Formula & Space group & Functional & Result \\
\hline
Nb$_{3}$W$_{2}$B$_{6}$ & Cmmm, orthorhombic & r²SCAN & EFG V$_{zz}$ (W) 8.07 ×10²¹ V/m²; η of the EFG at W 0.79 \\
CsScTe2 & R-3m & r2SCAN shifted to the HSE06 gap+SOC & long-wavelength limit of the optical refractive index n$_{∞}$ 2.65; ion-clamped dielectric constant 7.01; n(589 nm) 3.28; Δn (long-wavelength limit) 0.197; 589 nm birefringence 0.548; lowest photon energy with direct absorption coefficient α$_{dir}$ ≥ 1 μm⁻¹ 1.86 eV \\
NpMn$_{2}$Ge$_{2}$ & I4/mmm, tetragonal & r²SCAN & absolute value of the nuclear quadrupole coupling constant of germanium 37.4 MHz; highest zero-field quadrupole resonance frequency of the Ge nuclei 6.22 MHz \\
Fe2Co2NiIrAl2 & P-4m2 & r²SCAN & EFG V$_{zz}$ (Fe) 2.20 ×10²¹ V/m²; η of the EFG at Fe 0.90; EFG V$_{zz}$ (Ni) 1.05 ×10²¹ V/m²; η of the EFG at Ni 0.00; absolute value of the nuclear quadrupole coupling constant of nickel 4.11 MHz; highest zero-field quadrupole resonance frequency of the Ni nuclei 2.05 MHz \\
CsNiThSe$_{3}$ & P-1, triclinic & HSE06 & theoretical E$_{gap}$ 1.83 eV \\
α-tin monoxide & P4/nmm, tetragonal & r2SCAN+rVV10 & elastic modulus c$_{11}$ 111 GPa; elastic modulus c$_{12}$ 97.3 GPa; elastic modulus c$_{13}$ 15.8 GPa; elastic modulus c$_{33}$ 39.7 GPa; elastic modulus c$_{44}$ 32.3 GPa; elastic modulus c$_{66}$ 93.5 GPa \\
Ag2MnSiSe4 & Pmn21 & r2SCAN+rVV10 shifted to the HSE06 gap & long-wavelength limit of the optical refractive index n$_{∞}$ 2.56; ion-clamped dielectric constant 6.54; n(589 nm) 2.83; Δn (long-wavelength limit) 0.097; 589 nm birefringence 0.067; lowest photon energy with direct absorption coefficient α$_{dir}$ ≥ 1 μm⁻¹ 2.18 eV \\
SrCa4Zn & P4/mmm & r²SCAN & average Bader volume of Sr 33.4 Å³; average Bader volume of Ca 37.3 Å³; average Bader volume of Zn 47.8 Å³ \\
Ag$_{2}$PbSnCl$_{6}$ & R3, rhombohedral & r2SCAN+rVV10 & in-plane (ab) hole effective mass 2.7 m0; hole effective mass along the c axis 2.2 m0 \\
Zr$_{6}$Nb$_{2}$O$_{17}$ & C2, monoclinic & r²SCAN & mean atoms-in-molecules (AIM) charge on Zr 2.69 e; mean atoms-in-molecules (AIM) charge on Nb 2.88 e; mean atoms-in-molecules (AIM) charge on O -1.29 e \\
GdCu$_{5}$ & P6/mmm, hexagonal & r²SCAN & N(E$_{F}$) 0.57 per eV per atom \\
Hf$_{2}$WIn & P4/mmm, tetragonal & r²SCAN & closest Hf–W contact distance 2.87 Å; closest Hf–In contact distance 3.05 Å \\